Computed values

Within r²SCAN, a germanium–oxygen divacancy (Va_Ge–Va_O) in alpha-quartz GeO2 (charge -2, atom: Ge with 4 O at 1.68 to 1.81 Å, 3.0 Å from the defect) is found to have a Bader charge of Ge (ground state) of 2.42 e and a change in the Bader charge of Ge (from the perfect crystal) of -0.10 e.
Within TASK, Ga_Si near the SiO2/Al0.25Ga0.75N heterointerface on the polar faces (1.2 Å into the amorphous SiO2 from interface 2, the N face, (000-1), of Al0.25Ga0.75N against SiO2, at a site bonded to 1 N + 3 O) (remark: one site in one model; includes a wider rearrangement of the stack; involves a charge at which the stack's own anions bond to each other; the same calculation in HSE06 missed its lab check) is found to have a transition level above valence band of Al0.25Ga0.75N (+1/-1) of 0.72 eV.
Within rev-vdW-DF2, the band of the Si-O stretch of OH bonded to Hf and Si (2 modes per cell) at the reacting site after the step O-H* + HfCl4 → O-HfCl3* + HCl on fully OH-passivated Si(111) (one group on each first-layer atom) (1.2 nm² cell) (remark: an idealized termination; the product may have lower forms) is found to have a harmonic wavenumber (intensity-weighted mean) of 682 cm-1.
Substitutional F on the O site neighboring substitutional Fe on the Ga site (F_O–Fe_Ga) in monoclinic Ga2O3 (charge +1, spin 5/2, on the O site with 3 Ga at a mean 1.91 Å and the Ga site with 6 O at a mean 2.00 Å, about C1 symmetry, nucleus: F with 2 Ga at 1.92 to 2.20 Å and 1 Fe at 2.19 Å, part of the defect, 2.19 Å from the atom with the most spin) was studied in HSE (remark: in a test radical the isotropic part was over 25% off the all-electron value), where its principal ¹⁹F hyperfine value (smallest in size) equals 31.4 MHz, its principal ¹⁹F hyperfine value (middle in size) equals 32.3 MHz, its principal ¹⁹F hyperfine value (largest in size) equals 77.1 MHz and its core-polarization part of the isotropic ¹⁹F hyperfine coupling equals -7.96 MHz.
Within LAK with a full core hole on r2SCAN geometries, an O atom (neighbours Ga at 1.90 Å (which has 4 O), Zn at 1.95 Å (4 O), In at 2.18 Å (5 O), In at 2.36 Å (6 O); 2.63 Å from the defect) at an O vacancy (charge 0; the missing O was bonded to 1 In, 1 Ga and 2 Zn; nearest metals Ga at 1.5 Å, Zn at 1.5 Å, In at 2.2 Å, Zn at 2.5 Å and Zn at 3.6 Å) in a-InGaZnO4 obtained at a quenching rate of 3 K ps⁻¹ (1 eV broadening, energy scale calibrated to ZnO's measured peak) (remark: not checked against measurements; a learned potential made the glass) is found to have a peak cross-section of the O K-edge absorption (1st of 2 peaks) of 0.94 Mb and a peak cross-section of the O K-edge absorption (2nd of 2 peaks) of 1.03 Mb.
the reaction IrCp(CO)2* + O* → Ir(cyclo[CCHCHCHCH])(CO)2* + OH* on Ir(211) precovered with 7.7 O per nm² (1.82 nm² cell) was studied in optB88-vdW//rev-vdW-DF2 (remark: the same calculation in rev-vdW-DF2 missed its lab check on clean surfaces' barriers; an adsorbed state may be short-lived), where its activation barrier from the separately adsorbed reactants equals 1.19 eV.
Ta(N(CH3)2) adsorbed on Al-terminated Al3Ta(110) precovered with 17.2 Al per nm² (1.4 nm² cell) was studied in optB88-vdW//rev-vdW-DF2 (remark: the same calculation in rev-vdW-DF2 missed its lab check on clean surfaces; the surface itself rearranges; an adsorbed state may be short-lived), where its formation energy (against Ta(s), CH4(g), NH3(g) and H2(g)) equals 1.91 eV and its change in adsorption energy from the clean surface (positive if weaker) equals -0.41 eV.
gaseous Ru(CO)4(thf) (name: tetracarbonyl(tetrahydrofuran)ruthenium) was studied in G0W0@ωB97X-D3(BJ)//ωB97X-D3(BJ) (remark: not checked against measurements), where its binding energy of occupied level 13 (counted from the highest, with levels of like energy grouped) equals 16.0 eV, its binding energy of occupied level 14 (counted from the highest, with levels of like energy grouped) equals 17.9 eV, its binding energy of occupied level 15 (counted from the highest, with levels of like energy grouped) equals 18.3 eV, its binding energy of occupied level 16 (counted from the highest, with levels of like energy grouped) equals 18.7 eV, its binding energy of occupied level 17 (counted from the highest, with levels of like energy grouped) equals 20.7 eV and its binding energy of occupied level 18 (counted from the highest, with levels of like energy grouped) equals 20.7 eV.
Within r2SCAN+rVV10 on r2SCAN geometries, interstitial Nb in a-SiCN:H with 39 at.% H (Fermi level at mid-gap) (remark: not checked against measurements; the glass is a bond-switching model; no lower charge was tried) is found to have a most stable charge state of 0.00 e.
Within harmonic transition-state theory on r2SCAN+rVV10//rev-vdW-DF2, CH3CH2I* decomposition to CH3CHI* and H* on the (110) face of molybdenum carrying 2.3 acetylacetonate groups per square nanometer (1.75 nm² cell, acac: acetylacetonate) (remark: the same calculation in rev-vdW-DF2 missed its lab check on clean surfaces' barriers; the layer has a lower arrangement that the search missed) is found to have a log10 of the forward rate constant in s⁻¹ (200 °C) of 3.0, a log10 of the forward rate constant in s⁻¹ (300 °C) of 4.6 and a log10 of the forward rate constant in s⁻¹ (400 °C) of 5.7.
N2O on the α-cristobalite SiO2(101) facet with 4.9 F atoms per nm² (coverage 0.61 per nm², intact) was studied in rev-vdW-DF2//r2SCAN+rVV10 (remark: not checked against measurements), where its adsorption energy (negative if bound) equals -0.17 eV.
Within PBEsol on HSE06 geometries, substitutional Al on the Zr site neighboring substitutional F on the O site (Al_Zr–F_O) in ordered Hf0.5Zr0.5O2 (space group Pc) (polar orthorhombic phase, Hf and Zr in alternate (001) planes, charge -1, spin 1/2, on the O site with 1 Hf and 2 Zr at a mean 2.11 Å, about C1 symmetry, nucleus: Hf with 7 O at 2.05 to 2.25 Å, 3.44 Å from the atom with the most spin) (remark: hardly checked against measurements for such a metal; the isotropic part lacks core polarization) is found to have an isotropic ¹⁷⁷Hf hyperfine coupling a of 31.3 MHz and an axial ¹⁷⁷Hf hyperfine coupling b (A∥ = a + 2b) of -0.89 MHz.
Within PBEsol on HSE06 geometries, substitutional Zn on the Al site neighboring substitutional Zr on the Al site (Zn_Al–Zr_Al) in sapphire (Al2O3) (charge +1, spin 1/2, about C1 symmetry, nucleus: Zr with 6 O at 1.96 to 2.19 Å, part of the defect, 4.28 Å from the atom with the most spin) is found to have a quadrupole coupling eQVzz/h of ⁹¹Zr of -32.6 MHz and a net spin on the atom (in its Voronoi cell) of -0.001 electrons.
Within r2SCAN+rVV10, a C atom (in C4H12NSi; bonded to 3 H and C; one of 2 alike) of the adsorbed product of the step O-H* + SiH2(NEt2)2 → O-SiH2(NEt2)* + HNEt2 on OH-terminated m-HfO2(-111) (terminal OH: 2.3 nm⁻², bridging OH: 2.3 nm⁻²) (coverage 0.76 per nm²) (remark: the product may have lower forms) is found to have a bond length C-H of 1.09 Å, a bond length C-C of 1.52 Å and a height above the adsorbate-free surface's top heavy atom of 2.1 Å.
Within r²SCAN, a Zn atom (bonded to 3 O; to 4 O without the defect; 2.31 Å from the defect) at an O vacancy with one H 2.9 Å away (charge -1; as H on metal; the missing O was bonded to 1 In, 1 Ga and 2 Zn; the metals nearest to the vacant site are Ga at 1.7 Å, In at 1.9 Å, Zn at 2.2 Å, Zn at 2.3 Å and In at 3.6 Å) in amorphous mixed oxide of indium, gallium and zinc in the atomic proportions 3:2:1 (remark: such values missed their lab check; a learned potential made the glass; it may ionize in a larger cell; metals trap two of the electrons, and in HSE06 such forms are almost never as stable as charge +1) is found to have a quadrupole coupling C_Q of ⁶⁷Zn of 42.1 MHz and a field-gradient asymmetry η of 0.74.
interstitial hydrogen near the interfaces of a Hf0.5Zr0.5O2/SiO2 bilayer dielectric on Si(001) (1.3 Å into the amorphous SiO2 from interface 1, the upper (001) face of Si against SiO2, bonded to 1 Si at charge +1, bonded to 1 Si at charge -1) was studied in HISS (remark: one site in one model; its rebonding leaves an atom further out short of a bond; not converged with the cell's size; its depth differs with its charge; the same calculation in HSE06 missed its lab check), where its transition level above valence band of Si (0/-1) equals 0.90 eV.